Relaxed structures from a DFT study of a vacancy of O next to interstitial H in SiO2 (P3221)

They can include metastable forms and reference structures, such as a clean host or a free molecule. Learned potentials proposed many of the starting structures, and made any amorphous part.

A periodic cell (HO95Si48, charge -1), relaxed in HSE06:
144
Lattice="-12.2981 4.2602 0 -2.4596 -12.7805 0 7.3788 4.2602 10.8321" pbc="T T T"
Si -3.601 -6.287 0.013
Si -6.053 -2.024 0.017
Si -1.181 -2.004 0.032
Si -11.041 -2.032 0.055
O -4.635 -10.258 0.637
O -12.024 -6.151 0.566
O -7.09 -6.039 0.613
O -11.996 2.501 0.621
O -2.156 -6.044 0.667
O -9.577 -1.784 0.678
O -4.611 -1.777 0.683
O -7.096 2.541 0.653
O -2.189 -11.069 1.086
O -9.546 -6.776 1.138
O -4.63 -6.752 1.162
O -12.028 -2.566 1.223
O -7.093 -2.5 1.153
O -9.534 1.788 1.178
O -4.637 1.804 1.166
O -2.138 -2.447 1.257
Si -3.612 -10.778 1.775
Si -11.014 -6.541 1.757
Si -6.091 -6.509 1.79
Si -8.54 -2.261 1.813
Si -10.996 2.03 1.794
Si -6.091 2.047 1.811
Si -1.179 -6.511 1.86
Si -3.612 -2.248 1.859
O -6.597 -7.887 2.444
O -1.696 0.626 2.417
O -11.493 -7.901 2.471
O -9.042 -3.637 2.471
O -4.125 -3.635 2.482
O 0.793 -3.601 2.465
O -6.599 0.659 2.453
O -1.767 -7.816 2.581
O -10.96 -5.37 2.868
O -6.038 -5.364 2.917
O 1.357 -1.104 2.949
O -3.525 -9.677 2.952
O -1.092 -5.336 2.953
O -8.452 -1.125 2.955
O -3.569 -1.119 3.012
O -6.011 3.157 2.977
Si -7.524 -8.487 3.623
Si -10.027 -4.268 3.584
Si -5.08 -4.277 3.618
Si -0.149 -4.221 3.613
Si -7.52 0.012 3.606
Si -2.603 0.025 3.604
Si -9.989 4.268 3.613
Si -2.695 -8.512 3.704
O -10.977 -3.123 4.207
O -6.007 -3.119 4.248
O -3.52 1.174 4.248
O -8.44 -7.34 4.263
O -1.075 -3.085 4.273
O -8.458 1.139 4.268
O 1.38 1.151 4.257
O -3.697 -7.485 4.428
O -4.158 -4.933 4.745
O -1.639 -0.577 4.75
O -1.72 -9.158 4.819
O -9.136 -4.888 4.766
O 0.777 -4.874 4.759
O -6.587 -0.619 4.757
O -9.072 3.629 4.775
O -4.127 3.654 4.766
Si 1.259 -6.278 5.382
Si -8.493 -6.216 5.435
Si -6.08 -2.005 5.407
Si -1.143 -1.954 5.418
Si 1.292 2.247 5.437
Si -8.528 2.262 5.423
Si -3.598 2.286 5.413
Si -3.782 -6.289 5.551
O -7.041 -5.929 6.021
O -9.579 -1.804 6.02
O -2.257 -6.07 6.082
O -4.635 -1.757 6.062
O 0.317 -1.728 6.059
O -7.077 2.516 6.063
O -2.146 2.51 6.069
O 2.747 2.491 6.074
O 0.238 -6.764 6.526
O -7.109 -2.496 6.548
O 2.767 -2.502 6.582
O -2.153 -2.417 6.578
O 0.294 1.712 6.588
O -4.609 1.765 6.552
O -7.073 6.02 6.557
O -4.771 -6.566 6.752
Si -1.209 -6.53 7.201
Si 1.31 -2.252 7.217
Si -8.562 -2.243 7.19
Si -3.622 -2.247 7.223
Si -1.157 1.99 7.231
Si 3.786 2.004 7.214
Si -6.044 2.058 7.219
Si -6.291 -6.15 7.537
O -4.079 -3.635 7.85
O 0.772 -3.631 7.844
O -1.67 -7.91 7.887
O 3.219 -7.839 7.906
O -1.712 0.625 7.874
O 3.26 0.626 7.868
O -6.562 0.696 7.9
O -3.996 5.06 8.131
H -7.562 -5.693 8.239
O 3.815 -5.32 8.28
O -5.922 3.218 8.316
O -1.09 -5.403 8.352
O -3.584 -1.117 8.377
O 1.395 -1.143 8.383
O -1.053 3.084 8.404
O 3.844 3.128 8.369
Si -5.114 -4.451 8.831
Si 2.306 -8.52 9.044
Si -0.161 -4.266 8.998
Si -7.503 -0.01 8.999
Si -2.643 0.002 9.035
Si 2.343 -0.013 9.027
Si -0.126 4.23 9.046
Si -5.035 4.328 9.091
O -6.045 -3.29 9.581
O -1.094 -3.126 9.644
O 1.351 -7.394 9.694
O 3.866 -3.173 9.72
O -3.572 1.126 9.711
O 1.409 1.104 9.706
O -1.058 5.321 9.748
O -6.103 5.318 9.797
O -4.165 -4.957 10.09
O -6.576 -0.752 10.082
O 0.778 -4.882 10.156
O 3.283 -0.657 10.165
O -1.694 -0.633 10.176
O 0.841 3.608 10.176
O 5.651 3.632 10.234
O -4.211 3.601 10.283
Si -6.089 -2.156 10.719
Si 1.29 -6.252 10.828
Si -1.169 -2.016 10.809
Si -1.163 6.514 10.82

A periodic cell (HO95Si48, charge +1), relaxed in HSE06:
144
Lattice="-12.2981 4.2602 0 -2.4596 -12.7805 0 7.3788 4.2602 10.8321" pbc="T T T"
Si -10.963 -2.013 0.011
Si -1.115 -2.002 0.034
Si -8.492 2.236 0.002
O -2.163 -6.189 0.405
O -4.603 -10.292 0.602
O -11.973 -5.985 0.646
O -7.055 -6.044 0.614
O -4.481 -1.93 0.608
O -9.496 -1.798 0.635
O -11.981 2.732 0.554
O -7.086 2.487 0.727
O -4.603 -6.775 1.146
O -9.574 1.75 1.112
O -2.137 -10.989 1.157
O -9.516 -6.75 1.154
O -6.998 -2.462 1.183
O -12 -2.393 1.193
O -4.6 1.8 1.179
O -1.939 -2.637 1.473
Si -1.221 -6.473 1.676
Si -10.992 2.151 1.711
Si -3.592 -10.717 1.782
Si -10.962 -6.479 1.801
Si -6.059 -6.516 1.788
Si -8.477 -2.247 1.804
Si -3.609 -2.249 1.903
Si -6.042 2.017 1.863
O 0.504 -3.422 2.237
O -11.485 -7.851 2.461
O -6.58 -7.865 2.486
O -1.664 -7.752 2.522
O -8.973 -3.62 2.476
O -6.499 0.624 2.533
O -1.638 0.703 2.486
O -1.4 -5.145 2.614
O -4.028 -3.613 2.601
Si -1.012 -3.617 2.69
O -3.537 -9.556 2.893
O -5.97 -5.354 2.906
O -10.887 -5.348 2.943
O -8.439 -1.092 2.927
O 1.396 -1.074 2.922
O -3.511 -1.026 2.912
O -5.978 3.149 3.006
Si -7.528 -8.469 3.644
Si -2.625 -8.448 3.616
Si -9.965 -4.211 3.606
Si -7.511 0.014 3.634
Si -2.608 0.123 3.627
Si -9.973 4.317 3.606
Si -5.085 -4.261 3.665
O -1.369 -2.979 4.089
O -10.913 -3.053 4.199
O -6.021 -3.088 4.228
O -8.453 1.179 4.222
O 1.357 1.176 4.228
O -3.597 -7.354 4.281
O -8.48 -7.325 4.257
O -3.563 1.242 4.257
O -1.713 -9.114 4.762
O -9.083 -4.835 4.805
O -1.722 -0.525 4.809
O -9.079 3.664 4.773
O -4.156 3.717 4.835
O -4.22 -4.888 4.861
H 0.976 -4.939 4.894
O -6.682 -0.648 4.851
Si 1.331 -6.258 5.424
Si -8.564 -6.222 5.43
Si -6.118 -2.031 5.448
Si -1.25 -1.96 5.36
Si -8.559 2.275 5.401
Si 1.267 2.284 5.397
Si -3.672 -6.274 5.474
Si -3.646 2.326 5.459
O 0.253 -1.888 5.91
O 2.723 2.517 6.038
O -7.108 -5.982 6.078
O -2.216 -6.024 6.1
O -9.523 -1.935 6.137
O -4.659 -1.764 6.074
O -7.128 2.521 6.091
O -2.2 2.551 6.125
O 0.258 -6.751 6.526
O -2.201 -2.499 6.531
O 2.707 -2.524 6.516
O 0.261 1.758 6.542
O -4.671 -6.795 6.625
O -7.066 -2.645 6.599
O -4.664 1.783 6.585
O -7.11 6.051 6.587
Si 1.241 -2.291 7.13
Si -6.125 -6.499 7.245
Si -1.172 -6.532 7.218
Si -3.641 -2.266 7.221
Si -6.121 1.999 7.235
Si -1.168 2.006 7.241
Si 3.714 2.002 7.196
Si -8.506 -2.417 7.281
O 0.739 -3.655 7.816
O 3.205 0.609 7.817
O -1.649 -7.931 7.853
O -4.133 -3.656 7.859
O -6.642 0.61 7.855
O -1.708 0.625 7.863
O -4.245 4.928 7.891
O 3.302 -8.036 8.015
O 1.28 -1.12 8.242
O 3.889 -5.534 8.404
O -6.023 -5.393 8.414
O -1.088 -5.434 8.397
O -3.544 -1.158 8.385
O -6.039 3.101 8.418
O -1.021 3.076 8.439
O 3.748 3.104 8.379
Si 2.26 -0.051 8.943
Si -5.048 -4.271 9.035
Si -0.158 -4.272 9.008
Si -7.546 -0.067 9.006
Si -2.613 -0.016 9.034
Si -0.064 4.217 9.047
Si 2.219 -8.577 9.079
Si -5.085 4.219 9.056
O 3.697 -3.266 9.603
O 1.332 -7.384 9.675
O -5.959 -3.124 9.698
O -1.09 -3.134 9.657
O -3.558 1.094 9.719
O 1.374 1.079 9.674
O -0.99 5.344 9.723
O -6.018 5.307 9.838
O 3.19 -0.737 10.068
O -4.093 -4.919 10.163
O 0.797 -4.871 10.163
O -6.577 -0.609 10.178
O -1.649 -0.631 10.169
O -4.075 3.619 10.153
O 0.932 3.606 10.172
O 5.421 3.495 10.355
Si 3.701 -2.113 10.72
Si 1.302 -6.245 10.824
Si -6.043 -1.981 10.831
Si -1.14 -2.012 10.815
Si 1.38 2.204 10.819

A periodic cell (HO95Si48, charge +2, net moment 1 μB), relaxed in HSE06:
144
Lattice="-12.2981 4.2602 0 -2.4596 -12.7805 0 7.3788 4.2602 10.8321" pbc="T T T"
Si -13.43 -6.244 0.008
Si -10.992 -1.996 0.007
Si -8.519 2.192 0.002
Si -1.137 -2.016 0.067
O -2.169 -6.194 0.406
O -4.625 -10.251 0.601
O -11.969 -6.03 0.635
O -7.051 -6.035 0.55
O -4.494 -1.976 0.566
O -9.531 -1.733 0.615
O -12.002 2.675 0.597
O -7.113 2.428 0.73
O -9.495 -6.78 1.1
O -4.611 -6.76 1.14
O -7.026 -2.401 1.091
O -9.608 1.682 1.106
O -4.605 1.748 1.148
O -2.16 -10.97 1.163
O -12.006 -2.448 1.19
O -1.952 -2.692 1.546
Si -1.232 -6.556 1.656
Si -6.088 -6.525 1.744
Si -3.621 -10.704 1.773
Si -10.934 -6.525 1.765
Si -8.491 -2.213 1.752
Si -6.043 1.965 1.843
Si -10.987 2.139 1.751
Si -3.677 -2.285 1.887
O -11.427 -7.899 2.439
O -6.601 -7.881 2.431
O -8.985 -3.614 2.369
O 0.47 -3.376 2.398
O -1.689 0.697 2.433
O -1.694 -7.819 2.502
O -6.468 0.568 2.529
O -1.404 -5.225 2.625
Si -1.049 -3.702 2.645
O -4.072 -3.644 2.606
O -3.576 -9.589 2.933
O -10.849 -5.393 2.902
O -6.054 -5.36 2.868
O -8.435 -1.108 2.917
O -3.557 -1.059 2.883
O 1.425 -1.063 2.93
O -5.97 3.102 2.978
Si -9.91 -4.25 3.521
Si -7.514 -8.517 3.601
Si -2.647 -8.479 3.629
Si -5.186 -4.271 3.636
Si -7.51 -0.003 3.625
Si -2.618 0.073 3.571
Si -9.921 4.319 3.6
O -10.849 -3.134 4.229
O -6.086 -3.073 4.195
O -8.434 1.196 4.171
O 1.421 1.202 4.195
O -8.46 -7.397 4.257
O -3.588 -7.351 4.287
O -1.471 -3.302 4.261
O -3.526 1.122 4.345
O -1.627 -0.703 4.605
O -8.969 -4.871 4.682
H -1.873 -4.077 4.717
O -1.725 -9.121 4.78
O -4.326 -4.902 4.836
O -9.058 3.665 4.788
O -4.104 3.654 4.755
O -6.716 -0.65 4.877
Si -8.533 -6.251 5.384
Si -6.143 -2.04 5.444
Si -8.521 2.265 5.375
Si 1.277 2.271 5.391
Si -3.758 -6.275 5.465
Si -1.229 -1.97 5.453
Si -3.619 2.299 5.461
Si 1.418 -7.249 5.855
O 0.284 -1.984 5.893
O -4.657 -1.805 6.037
O -7.094 -6.009 6.065
O -2.335 -5.828 6.077
O -7.09 2.499 6.062
O 2.702 2.54 6.082
O -2.169 2.556 6.102
O 0.091 -6.443 6.288
O -9.584 -2.115 6.307
O 2.754 -2.565 6.487
O 0.26 1.684 6.495
O -7.109 6.088 6.536
O -4.697 -6.84 6.635
O -7.038 -2.67 6.624
O -2.22 -2.479 6.573
O -4.633 1.816 6.615
Si -1.256 -6.401 7.148
Si 1.309 -2.338 7.13
Si -3.694 -2.252 7.248
Si -6.108 2 7.236
Si -1.146 1.993 7.214
Si 3.74 2.019 7.198
Si -6.147 -6.517 7.261
Si -8.444 -2.483 7.385
O -1.696 -7.832 7.749
O 0.794 -3.678 7.832
O -1.72 0.618 7.829
O 3.252 0.611 7.806
O -4.143 -3.645 7.898
O -6.614 0.608 7.861
O -4.282 4.927 7.923
O -8.835 -3.843 8.184
O 1.32 -1.123 8.186
O 3.941 -5.547 8.442
O -6.03 -5.399 8.414
O -1.129 -5.374 8.375
O -3.592 -1.114 8.371
O -6.081 3.106 8.42
O -0.963 3.075 8.39
O 3.811 3.087 8.413
Si 2.283 -0.049 8.909
Si -0.162 -4.251 8.998
Si -7.514 -0.059 9.02
Si -2.637 0.017 9.016
Si -0.037 4.253 8.974
Si 2.262 -8.596 9.142
Si -5.07 -4.282 9.06
Si -5.144 4.225 9.074
O 1.369 -7.359 9.639
O 3.706 -3.266 9.596
O -1.087 -3.074 9.578
O 1.368 1.077 9.609
O -5.991 -3.136 9.711
O -3.566 1.152 9.678
O -0.993 5.326 9.698
O -6.087 5.321 9.847
O 3.188 -0.734 10.056
O 1.009 3.636 10.056
O -4.13 -4.951 10.189
O 0.738 -4.872 10.18
O -6.545 -0.589 10.201
O -1.686 -0.602 10.158
O -4.169 3.643 10.213
O 5.362 3.486 10.484
Si 3.692 -2.111 10.71
Si 1.374 2.222 10.735
Si 1.29 -6.241 10.811
Si -1.143 -1.989 10.766

A periodic cell (HO95Si48, charge +3), relaxed in HSE06:
144
Lattice="-12.2981 4.2602 0 -2.4596 -12.7805 0 7.3788 4.2602 10.8321" pbc="T T T"
Si -6.065 -10.506 0.009
Si -13.429 -6.257 0.003
Si -1.084 -2.019 0.038
Si -8.546 2.188 0.065
O -2.169 -6.195 0.359
O -4.486 -1.942 0.525
O -4.593 -10.287 0.618
O -11.954 -6.045 0.6
O -7.034 -6.006 0.65
O -11.971 2.676 0.617
O -9.492 -1.784 0.655
O -7.113 2.419 0.742
O -9.485 -6.778 1.113
O -4.59 -6.778 1.143
O -2.125 -10.988 1.183
O -6.982 -2.473 1.181
O -11.995 -2.422 1.163
O -9.601 1.698 1.209
O -4.6 1.779 1.173
O -1.943 -2.684 1.482
Si -1.229 -6.54 1.61
Si -10.94 -6.542 1.743
Si -3.585 -10.725 1.794
Si -6.043 -6.546 1.799
Si -3.651 -2.251 1.833
Si -8.457 -2.242 1.8
Si -10.996 2.164 1.813
Si -6.043 1.979 1.865
O -11.438 -7.896 2.447
O -6.58 -7.905 2.459
O -1.672 -7.805 2.47
O -8.953 -3.631 2.461
O -4.058 -3.626 2.519
O 0.443 -3.337 2.474
O -6.457 0.574 2.548
O -1.639 0.678 2.464
O -1.407 -5.211 2.582
Si -1.085 -3.681 2.629
O -3.538 -9.595 2.94
O -10.883 -5.39 2.879
O -3.526 -1.057 2.867
O -5.925 -5.435 2.982
O -8.421 -1.126 2.958
O 1.391 -1.021 2.976
O -5.988 3.12 3
Si -9.929 -4.302 3.525
Si -7.521 -8.506 3.626
Si -2.616 -8.465 3.605
Si -5.055 -4.277 3.634
Si -7.48 -0.013 3.647
Si -2.611 0.083 3.582
Si -9.918 4.338 3.63
O -8.456 -7.342 4.244
O -1.616 -3.248 4.196
O -10.932 -3.139 4.186
O -8.413 1.163 4.221
O -3.563 -7.337 4.258
O -5.98 -3.133 4.255
O -3.538 1.16 4.294
O 1.458 1.231 4.256
H -2.35 -3.843 4.513
O -1.674 -0.668 4.683
O -1.678 -9.069 4.769
O -9.137 -4.866 4.812
O -3.995 -4.806 4.757
O -9.032 3.66 4.787
O -4.14 3.67 4.805
O -6.675 -0.693 4.878
Si -8.569 -6.264 5.43
Si -3.64 -6.253 5.434
Si -1.26 -1.987 5.444
Si -8.509 2.265 5.395
Si 1.307 2.333 5.417
Si -6.08 -2.061 5.463
Si -3.624 2.295 5.455
Si 1.445 -6.891 5.657
O 0.267 -2.051 5.841
O -7.133 -5.965 6.086
O -2.192 -5.983 6.092
O -4.625 -1.8 6.099
O -7.087 2.507 6.096
O -2.166 2.532 6.092
O 2.749 2.634 6.087
O -9.5 -2.126 6.219
O 0.196 -6.77 6.546
O 2.741 -2.559 6.491
O 0.296 1.784 6.547
O -4.681 -6.695 6.562
O -7.008 -2.706 6.621
O -2.206 -2.529 6.59
O -4.626 1.766 6.6
O -7.12 6.018 6.581
Si 1.281 -2.352 7.105
Si -6.131 -6.484 7.236
Si -6.082 1.992 7.244
Si -1.153 1.991 7.225
Si 3.721 2.002 7.215
Si -1.256 -6.514 7.281
Si -3.658 -2.278 7.297
Si -8.388 -2.5 7.391
O 0.789 -3.717 7.796
O -1.68 0.586 7.818
O 3.159 0.617 7.791
O -1.738 -7.908 7.876
O -4.121 -3.674 7.932
O -6.61 0.607 7.873
O -4.198 4.917 7.872
O -8.915 -3.839 8.108
O 1.255 -1.141 8.168
O 3.928 -5.541 8.403
O -6.036 -5.403 8.424
O -1.08 -5.413 8.418
O -3.533 -1.152 8.424
O -6.004 3.103 8.419
O -1.063 3.051 8.439
O 3.8 3.092 8.41
Si 2.219 -0.071 8.905
Si -0.118 -4.26 9.019
Si -7.52 -0.059 9.019
Si -2.579 0.001 9.029
Si -5.051 4.226 9.043
Si -5.072 -4.296 9.085
Si -0.138 4.199 9.074
Si 2.249 -8.603 9.153
O 3.683 -3.287 9.586
O -1.016 -3.077 9.62
O 1.322 1.047 9.642
O 1.367 -7.375 9.672
O -6.012 -3.141 9.695
O -3.511 1.14 9.68
O -5.995 5.332 9.804
O -1.073 5.306 9.766
O 3.152 -0.762 10.025
O -4.161 -4.962 10.238
O 0.809 -4.872 10.18
O -6.57 -0.61 10.2
O -1.621 -0.598 10.179
O 0.899 3.588 10.154
O -4.073 3.651 10.186
O 5.418 3.486 10.45
Si 3.682 -2.123 10.692
Si -1.099 -1.984 10.807
Si 1.354 2.18 10.777
Si -3.566 2.262 10.83

A periodic cell (HO95Si48, net moment 1 μB), relaxed in HSE06:
144
Lattice="-12.2981 4.2602 0 -2.4596 -12.7805 0 7.3788 4.2602 10.8321" pbc="T T T"
Si -3.613 -6.246 0.015
Si -11.025 -1.966 0.013
O -12.023 -6.032 0.643
O -7.156 2.466 0.648
O -12.067 2.558 0.635
O -4.666 -10.299 0.66
O -7.108 -5.988 0.653
O -2.172 -6.038 0.698
O -9.583 -1.704 0.673
O -4.711 -1.684 0.657
O -2.276 -2.481 0.953
O -2.191 -11.007 1.148
O -4.651 -6.754 1.139
O -7.142 -2.505 1.128
O -9.629 1.707 1.111
O -4.677 1.741 1.108
O -9.56 -6.749 1.151
O -12.017 -2.518 1.156
Si -3.664 -2.254 1.731
Si -3.643 -10.792 1.804
Si -1.16 -6.576 1.835
Si -11.014 -6.52 1.8
Si -6.099 -6.513 1.795
Si -8.577 -2.251 1.807
Si -11.063 2.013 1.775
Si -6.118 1.981 1.78
O -1.668 -7.971 2.448
O -11.515 -7.905 2.447
O -6.62 -7.898 2.423
O -9.099 -3.639 2.427
O -4.177 -3.644 2.368
O 0.619 -3.588 2.436
O -6.615 0.604 2.447
O -1.668 0.596 2.445
O -3.518 -1.19 2.928
O 1.373 -1.141 2.937
O -6.025 3.109 2.927
O -3.574 -9.681 2.972
O -1.072 -5.499 3.043
O -10.95 -5.404 2.962
O -6.009 -5.411 2.971
O -8.465 -1.164 2.991
Si -0.852 -3.888 3.1
Si -7.532 -8.553 3.58
Si -2.62 -8.556 3.614
Si -10.002 -4.272 3.603
Si -5.06 -4.261 3.574
Si -2.571 -0.078 3.597
Si -7.527 -0.02 3.62
Si -9.991 4.247 3.599
O -3.531 -7.388 4.239
O -8.454 -7.434 4.272
O -10.917 -3.142 4.284
O -5.972 -3.125 4.253
O -3.504 1.027 4.297
O -8.465 1.112 4.273
O 1.369 1.119 4.251
O -0.903 -3.377 4.636
O -9.038 -4.917 4.723
O -4.072 -4.871 4.695
O -1.608 -0.781 4.678
O -4.112 3.562 4.69
O -1.702 -9.175 4.783
H 0.947 -4.975 4.806
O -6.567 -0.629 4.764
O -9.061 3.616 4.755
Si -8.533 -6.285 5.398
Si -3.588 -6.249 5.379
Si 1.343 -6.236 5.405
Si -6.039 -2.004 5.412
Si -8.532 2.249 5.414
Si -3.599 2.209 5.389
Si 1.295 2.229 5.417
Si -1.096 -2.047 5.527
O -7.084 -6.037 6.05
O -2.147 -6.018 6.045
O -9.48 -1.751 6.03
O -4.58 -1.765 6.048
O -7.072 2.501 6.043
O -2.147 2.478 6.025
O 2.749 2.479 6.054
O 0.326 -1.656 6.163
O -4.61 -6.711 6.535
O 0.325 -6.699 6.581
O -7.031 -2.489 6.587
O 2.774 -2.496 6.59
O 0.299 1.726 6.581
O -4.613 1.762 6.56
O -7.086 6.024 6.561
O -2.132 -2.416 6.701
Si -6.058 -6.507 7.199
Si -1.14 -6.488 7.21
Si -8.497 -2.234 7.205
Si -6.063 2.021 7.205
Si -1.159 1.997 7.204
Si 3.765 2.011 7.214
Si -3.622 -2.219 7.264
Si 1.34 -2.234 7.272
O -9.052 -3.608 7.823
O -1.661 -7.868 7.863
O -4.135 -3.605 7.898
O 0.791 -3.624 7.87
O -1.698 0.634 7.868
O 3.263 0.64 7.891
O -6.579 0.653 7.875
O -4.063 4.876 7.853
O -1.095 3.149 8.327
O -5.984 3.161 8.343
O 3.834 3.154 8.35
O -6.008 -5.38 8.352
O -1.094 -5.367 8.371
O 3.856 -5.375 8.366
O -3.613 -1.083 8.409
O 1.445 -1.161 8.464
Si 2.299 -8.469 8.975
Si -5.092 -4.243 9.028
Si -0.157 -4.236 9.025
Si -7.519 0.028 9.025
Si -2.637 0.034 9.034
Si -5.045 4.293 8.992
Si -0.174 4.289 8.987
Si 2.348 0.023 9.065
O 1.358 -7.336 9.621
O -1.128 5.422 9.619
O -5.964 5.482 9.565
O -6.038 -3.108 9.664
O -1.087 -3.092 9.668
O 3.848 -3.088 9.67
O -3.545 1.199 9.668
O 1.381 1.154 9.675
O 5.71 3.719 10.131
O -4.192 -4.882 10.204
O 0.764 -4.859 10.194
O -6.6 -0.603 10.19
O -1.707 -0.601 10.187
O 3.293 -0.576 10.228
O -4.188 3.672 10.21
O 0.716 3.652 10.168
Si 6.198 2.318 10.736
Si 1.27 -6.255 10.814
Si -6.099 -1.993 10.828
Si -1.177 -1.978 10.83
Si 1.241 2.281 10.818
Si -1.223 6.5 10.815

A periodic cell (HO95Si48, net moment 1 μB), relaxed in HSE06:
144
Lattice="-12.2981 4.2602 0 -2.4596 -12.7805 0 7.3788 4.2602 10.8321" pbc="T T T"
Si -6.083 -10.536 0.002
Si -8.562 -6.254 0.019
Si -11.009 -2.013 0.002
Si -8.543 2.286 0.007
Si -13.438 -6.084 0.093
O -4.655 -1.772 0.647
O -12.023 2.459 0.635
O -7.075 2.461 0.635
O -4.635 -10.28 0.653
O -7.113 -6.013 0.672
O -2.198 -6.012 0.652
O -9.561 -1.766 0.655
O -12.02 -5.818 0.796
O -4.653 -6.763 1.148
O -2.199 -2.558 1.091
O -2.163 -10.954 1.182
O -9.586 -6.725 1.171
O -12.023 -2.494 1.155
O -7.106 -2.512 1.154
O -4.622 1.726 1.157
O -9.552 1.772 1.157
Si -3.627 -10.754 1.817
Si -6.096 -6.518 1.816
Si -1.178 -6.515 1.796
Si -8.554 -2.266 1.81
Si -3.628 -2.274 1.785
Si -11.009 1.996 1.801
Si -6.078 1.964 1.796
Si -11.01 -6.464 1.872
O -11.567 -7.862 2.444
O -1.673 -7.909 2.43
O -6.616 -7.897 2.463
O -9.073 -3.644 2.458
O -4.141 -3.633 2.482
O 0.788 -3.643 2.461
O -6.601 0.592 2.45
O -1.66 0.64 2.465
O -3.516 -1.136 2.921
O 1.345 -1.128 2.944
O -6.016 3.09 2.945
O -3.578 -9.633 2.974
O -6.007 -5.399 2.972
O -1.089 -5.403 2.964
O -8.475 -1.153 2.975
O -10.886 -5.424 3.094
Si -7.568 -8.537 3.596
Si -2.611 -8.509 3.595
Si -5.084 -4.26 3.633
Si -0.154 -4.266 3.613
Si -7.539 -0.012 3.615
Si -2.609 0.003 3.603
Si -10.021 4.268 3.602
Si -9.951 -4.251 3.665
O -8.556 -7.418 4.205
O -3.52 -7.337 4.206
O -1.09 -3.122 4.249
O -10.871 -3.109 4.32
O -6.028 -3.124 4.272
O -8.475 1.132 4.25
O -3.561 1.13 4.251
O 1.34 1.131 4.272
O -9.079 3.629 4.746
O -1.685 -9.134 4.757
O -8.981 -4.871 4.793
O -4.178 -4.888 4.813
O 0.773 -4.881 4.781
O -6.608 -0.625 4.779
O -1.695 -0.629 4.77
O -4.19 3.624 4.77
Si -8.558 -6.309 5.377
Si -3.625 -6.276 5.411
Si -6.094 -2.003 5.431
Si -1.176 -2.009 5.413
Si -3.661 2.245 5.415
Si -8.566 2.254 5.406
Si 1.277 2.266 5.416
Si 1.303 -6.238 5.46
O -7.067 -6.189 5.962
O -2.185 -6.017 6.078
O -4.638 -1.772 6.071
O 0.27 -1.76 6.071
O -9.563 -1.702 6.143
O -7.12 2.496 6.07
O -2.213 2.5 6.069
O 2.73 2.496 6.065
O -4.612 -6.891 6.532
O 0.278 -6.745 6.595
O -7.102 -2.484 6.594
O -2.182 -2.517 6.564
O 2.722 -2.502 6.561
O -4.671 1.736 6.565
O 0.261 1.797 6.574
O -7.104 6.017 6.553
Si -6.1 -6.737 7.13
Si -1.178 -6.507 7.238
Si -3.628 -2.271 7.227
Si 1.279 -2.252 7.228
Si -6.123 1.965 7.22
Si -1.191 2.028 7.224
Si 3.746 2 7.212
Si -8.541 -2.242 7.268
O -6.645 0.577 7.846
O -4.164 4.65 7.757
O -1.687 -7.887 7.888
O -9.05 -3.645 7.871
O -4.139 -3.645 7.894
O 0.764 -3.624 7.892
O -1.682 0.643 7.876
O 3.236 0.625 7.872
H -6.061 -5.71 8.222
O -1.108 -5.384 8.391
O -3.537 -1.137 8.371
O 1.363 -1.126 8.379
O -6.069 3.039 8.427
O 3.83 3.121 8.368
O -1.123 3.155 8.377
O 3.846 -5.435 8.476
Si 2.309 -8.531 9.022
Si -0.168 -4.256 9.046
Si -2.612 0.002 9.025
Si 2.288 0.018 9.028
Si -5.09 4.181 8.997
Si -0.185 4.286 9.034
Si -5.079 -4.148 9.13
Si -7.559 0.031 9.06
O 3.786 -3.064 9.633
O 1.347 1.167 9.649
O -5.96 5.399 9.596
O 1.381 -7.393 9.675
O -1.102 -3.127 9.708
O -5.861 -2.865 9.724
O -3.557 1.129 9.676
O -1.12 5.444 9.655
O 0.767 -4.899 10.193
O -1.678 -0.618 10.182
O 3.204 -0.588 10.211
O -4.152 3.622 10.181
O 5.706 3.609 10.167
O 0.729 3.65 10.205
O -4.103 -4.811 10.26
O -6.634 -0.461 10.288
Si 3.727 -1.98 10.829
Si 6.212 2.216 10.795
Si 1.268 2.266 10.828
